Calculated properties

| Compound | System | Functional | Remark | Result |
|---|---|---|---|---|
| free-standing α-PbO2-type (Pbcn) GeO2(001) slab with 10 cation layers | indexed on a 4.3 × 5.3 × 4.8 Å cell, bare | r²SCAN+rVV10 | the same calculation in HSE06 missed its lab check; the k-mesh can miss a band edge | ionization energy from the bulk VBM averaged over both surfaces 9.09 eV |
| a free-standing (001) film of 6 cation layers cut from polar orthorhombic (Pca21) Hf0.5Zr0.5O2 | polar axis c, Hf and Zr in alternate planes, 1×2 cell, with 2 × (OH⁻ added on the positive face and H⁺ added on the negative face), doped with 1 N for O and 1 F for O per 53 Å² cell, dopants in the middle layers | one-shot HSE06 on r²SCAN+rVV10 orbitals and geometries | not checked against measurements; sensitive to the arrangement of H; the k-mesh can miss a band edge | ionization energy (IE) of the surface toward which the polarization points 6.84 eV; VBM depth below the vacuum level of the negative polar face 6.13 eV; electron affinity (EA) on the face with positive polarisation charge 2.21 eV; electron affinity of the negative polar surface 1.50 eV; calculated band-gap energy (counting any surface states) 4.64 eV |
| vacuum-separated HfO2 (001) slab containing 6 cation planes and constructed from the non-centrosymmetric orthorhombic structure (space group Pca2_1) | polar axis c, 1×2 cell, with 2 × (OH⁻ added on the positive face and H⁺ added on the negative face), doped with 2 N for O and 1 O vacancy per 52 Å² cell, dopants in the outermost cation layer at the polarization's positive face | one-shot HSE06 on r²SCAN+rVV10 orbitals and geometries | not checked against measurements; includes a lasting rearrangement of the host; sensitive to the arrangement of H; the k-mesh can miss a band edge | ionization energy (IE) of the surface toward which the polarization points 7.49 eV; VBM depth below the vacuum level of the negative polar face 6.25 eV; electron affinity (EA) on the face with positive polarisation charge 2.56 eV; electron affinity of the negative polar surface 1.32 eV; calculated band-gap energy (counting any surface states) 4.93 eV |
| unsupported 6-cation-layer ZrO2 (-111) slab cleaved from the monoclinic P21/c phase | bare, doped with 1 N for O and 1 F for O per 44 Å² cell, dopants in the outermost cation layer | r²SCAN+rVV10 | not checked against measurements; the k-mesh can miss a band edge | E_vac − E_VBM at the surface closest to the dopants 6.52 eV; ionization potential on the side away from the dopants 6.82 eV; E_vac − E_CBM at the surface near the dopants 2.65 eV; electron affinity χ on the far side of the film 2.96 eV; calculated band-gap energy (counting any surface states) 3.86 eV |
| unsupported 6-cation-layer Hf0.5Zr0.5O2 (001) slab cleaved from the antipolar Pbca phase | indexed on a 10.0 × 5.2 × 5.1 Å cell, Hf and Zr in alternate planes, bare, doped with 2 La for Hf and 1 O vacancy per 53 Å² cell, dopants in the middle layers | one-shot HSE06 on r²SCAN+rVV10 orbitals and geometries | not checked against measurements; the doped film is only metastable; the k-mesh can miss a band edge | E_vac − E_VBM at the surface with the higher E_vac 7.88 eV; ionisation potential referenced to the lower of the two faces' vacuum levels 7.32 eV; electron affinity χ on the side with the higher vacuum level 3.14 eV; EA (lower-vacuum-level face) 2.59 eV; calculated band-gap energy (counting any surface states) 4.74 eV |
| a free-standing (100) film of 6 cation layers cut from α-PbO2-type (Pbcn) TiO2 | indexed on a 4.5 × 5.5 × 4.9 Å cell, with 1 HF taken up on each face per 27 Å² cell | one-shot HSE06 on r²SCAN+rVV10 orbitals and geometries | this method missed its lab check; sensitive to the arrangement of H; the k-mesh can miss a band edge | ionization energy from the bulk VBM averaged over both surfaces 8.98 eV |
| anatase TiO2 (101) (bulk I41/amd, free-standing slab, 6 cation layers) | 2×1 cell, bare, doped with 1 Hf for Ti per 39 Å² cell, dopants in the middle layers | one-shot HSE06 on r²SCAN+rVV10 orbitals and geometries | not checked against measurements; the k-mesh can miss a band edge | E_vac − E_VBM at the surface with the higher E_vac 8.42 eV; ionisation potential referenced to the lower of the two faces' vacuum levels 8.35 eV |
| a free-standing (001) film of 3 cation layers cut from α-PbO2-type (Pbcn) SnO2 | indexed on a 4.7 × 5.7 × 5.2 Å cell, bare | HSE06 on r²SCAN+rVV10 geometries | this method missed its lab check; the k-mesh can miss a band edge | ionization energy from the bulk VBM averaged over both surfaces 9.24 eV |